Simulation summary

V_N–Mg_B in h-BN (at the measured lattice, charge +1, spin 1/2, about Cs symmetry, nucleus: B with 3 N at 1.42 to 1.44 Å, 1.42 Å from the atom with the most spin, mean of 2 alike) was studied in HSE06 (remark: in a test radical the isotropic part was over 25% off the all-electron value), where its A(¹¹B) principal value (smallest in magnitude) equals -6.34 MHz, its middle ¹¹B hyperfine tensor eigenvalue (ordered by magnitude) equals -12.7 MHz, its principal ¹¹B hyperfine coupling constant with the largest absolute value equals -15.0 MHz and its core polarisation term of the ¹¹B isotropic HFCC equals 0.67 MHz.